trigonal gallium aluminum carbide (GaAl$_{2}$C) (P$\bar{3}$m1, trigonal); r2SCAN; volume per atom 14.4 Å3/atom
Ba2PbTi4SnO12 (Pmm2); r2SCAN; volume per atom 12.9 Å3/atom